Formula & Space group & Method & Result \\
\hline
HfNi2B4 & Immm & r2SCAN meta-GGA & product of resistivity and electron mean free path along the least favourable axis 18.1 ×10⁻¹⁶ Ω m²; current spin polarization 9 % \\
Nb3Ru3Pd2 & Pmmm & r2SCAN meta-GGA & ΔE$_f$ -0.25 eV atom⁻¹ \\
SnZnMg$_5$ & #123 & r2SCAN meta-GGA & DOS(E$_F$) 0.33 per eV per atom \\
AlNiY$_2$Si & #44 & r2SCAN meta-GGA & imaginary dielectric function ε$_2$ (interband only) at 3 eV 12; imaginary dielectric function ε$_2$ (interband only) at 5 eV 7.5 \\
Zn$_2$MoTi$_5$ & #139 & r2SCAN meta-GGA & magnitude of C$_Q$(Zn) 10.7 MHz; frequency of the uppermost Zn NQR line 3.22 MHz \\
TaCaKS$_4$ & #11 & r2SCAN+rVV10 & average Bader charge of K 0.85 e; average Bader charge of Ca 1.55 e; average Bader charge of Ta 2.04 e; average Bader charge of S -1.11 e \\
InF$_2$ & #15 & r2SCAN meta-GGA & valence-band hole effective mass at an angle of 3° to c 0.58 m0; hole eff. mass (b direction) 1.3 m0; effective hole mass along a direction tilted 3° from the normal to the b–c plane 11 m0 \\
Sm(BH4)3 & Fm-3c & r2SCAN shifted to the HSE06 gap & direct absorption edge (α = 10 μm⁻¹) 5.97 eV; direct contribution to the absorption coefficient at 589 nm 0.00 per μm; ideal solar cell efficiency for a 0.5 μm thick absorber with direct absorption only 0.0 % \\
vanadium(IV) carbonate & #122 & r2SCAN+U & m$_h$* (ab plane) 20 m0; hole eff. mass (c direction) 17 m0 \\
In$_2$PbBr$_6$ & #146 & r2SCAN+rVV10 & DOS effective mass m$_d$* of the conduction band 0.87 m0; conduction band effective density of states N$_c$ at room temperature 2.1e+19 cm^-3; energy difference between the first and second conduction bands 1.45 eV; hole effective mass 2.3 m0; m$_h$* (DOS) 5.2 m0; N$_v$ at room temperature 3e+20 cm^-3 \\
Fe$_4$VTi$_3$ & #123 & r2SCAN meta-GGA & d ln M/d ln V 3.08; modulus of hydrostatic compression 106 GPa \\
MgYLa & #63 & r2SCAN meta-GGA & EFG tensor eigenvalue V$_{zz}$ for Mg -0.12 ×10²¹ V/m²; asymmetry parameter of the electric field gradient at Mg 0.14; magnitude of C$_Q$(Mg) 0.565 MHz; frequency of the uppermost Mg NQR line 0.169 MHz \\